Computed values

ordered Cu₂Te₀.₅S₀.₅ in C222₁, No. 20
functional: r2SCAN+rVV10
net magnetic moment μ: 0.00 μB per atom

Sc₂TiO₅ in Cmc2₁, No. 36
functional: r2SCAN
net magnetic moment μ: 0.00 μB per atom

Ag₃As₂O₇ in C2/c, No. 15
functional: r2SCAN
net magnetic moment μ: 0.00 μB per atom

CdPtO₃ in R3̄, No. 148
functional: HSE06
net magnetic moment μ: 0.00 μB per atom

LaPtThN₃ in Imm2, No. 44
functional: r2SCAN
net magnetic moment μ: 0.00 μB per atom

CuSi₂O₄(OH) in P1̄, No. 2
functional: r2SCAN+U+rVV10
net magnetic moment μ: 0.00 μB per atom

Zr₅Cd₄SnB₈ in R3m, No. 160
functional: PBEsol
net magnetic moment μ: 0.00 μB per atom

ZnAlAsS in R3m, No. 160
functional: HSE06+D3
net magnetic moment μ: 0.00 μB per atom

CaTeO3 in Pca21
functional: r2SCAN+rVV10
net magnetic moment μ: 0.00 μB per atom

Ta₅C₄Sb₂ in R3̄m, No. 166
functional: r2SCAN
net magnetic moment μ: 0.00 μB per atom

CaLa₂SnO₆ in P2₁/c, No. 14
functional: r2SCAN+rVV10
net magnetic moment μ: 0.00 μB per atom

LiRuO₃ in C2/c, No. 15
functional: r2SCAN
net magnetic moment μ: 0.00 μB per atom

gamma-MoC in P-6m2
functional: LDA
net magnetic moment μ: 0.00 μB per atom

Cr₃Ti₂WO₁₆ in P1̄, No. 2
functional: r2SCAN+rVV10
net magnetic moment μ: 0.00 μB per atom

Zr₂Ni₇ in Fmmm, No. 69
functional: r2SCAN
net magnetic moment μ: 0.00 μB per atom

AuScO₂ in P6₃/mmc, No. 194
functional: r2SCAN
net magnetic moment μ: 0.00 μB per atom